Computed values

hexagonal HfIrSn (P$\bar{6}$2m) (structure optimized with r2SCAN) was studied in r²SCAN, where its v$_F$ (Fermi-surface average) equals 6.60 ×10⁵ m/s.
tetragonal Ca$_2$Pd$_3$Sb$_4$ (I4/mmm) (structure optimized with r2SCAN) was studied in HSE06, where its v$_F$ (Fermi-surface average) equals 6.86 ×10⁵ m/s.
HfRhGe (Pnma) (r2SCAN structure, axes b < a < c) was studied in LAK, where its v$_F$ (Fermi-surface average) equals 3.11 ×10⁵ m/s.
hexagonal LiAu$_3$Sn$_4$ (P6$_3$mc) (structure optimized with r2SCAN) was studied in PBEsol, where its v$_F$ (Fermi-surface average) equals 8.29 ×10⁵ m/s.
Within LAK, tetragonal La$_2$BiN (P4/nmm) (structure optimized with r2SCAN) (remark: without dispersion, so weakly bound layers or chains may lie too far apart; its Fermi surface is small, so slight doping could change this greatly; it has a gap, or nearly one, in some functional, so may be no metal) is found to have a v$_F$ (Fermi-surface average) of 2.68 ×10⁵ m/s.
rhombohedral Ni$_3$C (R$\bar{3}$c) (structure optimized with r2SCAN) was studied in r²SCAN, where its v$_F$ (Fermi-surface average) equals 3.01 ×10⁵ m/s.
Within PBEsol, rhombohedral Zr$_3$Al$_4$C$_6$ (R$\bar{3}$m) (structure optimized with r2SCAN) is found to have a v$_F$ (Fermi-surface average) of 5.04 ×10⁵ m/s.
TaZn2 (P63/mmc) (r2SCAN structure) was studied in LAK, where its v$_F$ (Fermi-surface average) equals 4.29 ×10⁵ m/s.